| Crystal | Case | Functional | Remark | Stable charge with the Fermi level at the VBM of orthorhombic Hf0.5Zr0.5O2 [e] | Stable charge with the Fermi level at the CBM of orthorhombic Hf0.5Zr0.5O2 [e] |
|---|---|---|---|---|---|
| single oxygen vacancy near the interface between (100)-oriented orthorhombic Hf0.5Zr0.5O2 and the amorphous SiO2 beneath it | d = 5.9 Å from interface 1, in the o-Hf0.5Zr0.5O2 region | HSE06 | one site in one model; shallow levels aren't counted | 2 | -2 |